DFT-r2SCAN gives GaHf₄Si (I422) a ρ of 11.78 g cm⁻³, a mean nearest-neighbour distance of 2.752 angstrom, a lattice parameter a of 6.626 angstrom, a lattice constant c of 5.213 angstrom and a ⟨dNN⟩ (Hf site, 15-fold coordination) of 3.198 angstrom. DFT-HSE06 gives AlSb₃S₂Se₄ (Cm) a ρ of 3.363 g cm⁻³, a mean nearest-neighbour distance of 2.387 angstrom, a lattice parameter a of 13.04 angstrom, a lattice constant c of 8.458 angstrom, a conventional unit cell angle β of 111.0 deg and a ⟨dNN⟩ (Sb site, 4-fold coordination) of 2.736 angstrom. DFT-r2SCAN gives Sn₄O₂F₂IBr (Cmm2) a ρ of 5.515 g cm⁻³, a mean nearest-neighbour distance of 2.428 angstrom, a lattice parameter a of 5.733 angstrom, a b of 12.70 angstrom, a lattice constant c of 6.219 angstrom and an average bond length from Br to its 6 closest atoms of 3.324 angstrom. DFT-r2SCAN predicts that Rh3Pd3Zn3InGa2 (Cmm2) has a ρ of 10.45 g cm⁻³, a mean nearest-neighbour distance of 2.595 angstrom, a lattice parameter a of 4.372 angstrom, a b of 13.12 angstrom, a lattice constant c of 5.973 angstrom and an average bond length from Ga to its 14 closest atoms of 2.819 angstrom. DFT-r2SCAN gives ZnCaRb₂F₆ (Fm3̄m) a ρ of 4.164 g cm⁻³, a mean nearest-neighbour distance of 2.255 angstrom, a lattice parameter a of 8.539 angstrom and a ⟨dNN⟩ (Zn site, 6-fold coordination) of 2.039 angstrom. DFT-r2SCAN predicts that Sr₂BaSiO₅ (Fmmm) has a ρ of 5.119 g cm⁻³, a mean nearest-neighbour distance of 2.067 angstrom, a lattice parameter a of 9.890 angstrom, a b of 10.05 angstrom, a lattice constant c of 10.99 angstrom and an average bond length from Ba to its 8 closest atoms of 2.725 angstrom. r2SCAN+rVV10 gives SnH (P3̄m1) a ρ of 4.328 g cm⁻³, a mean nearest-neighbour distance of 1.724 angstrom, a lattice parameter a of 4.661 angstrom, a lattice constant c of 4.883 angstrom and a mean distance between the Sn site and its first-shell neighbors of 1.724 angstrom. r2SCAN+D3(BJ) gives SnP (R-3m) a ρ of 4.646 g cm⁻³, a mean nearest-neighbour distance of 2.531 angstrom, a lattice parameter a of 3.920 angstrom, a lattice constant c of 24.12 angstrom and a ⟨dNN⟩ (Sn site, 4-fold coordination) of 2.609 angstrom. In the lab, SnP (hexagonal) shows a density of 4.98 g/cm³ (298 K).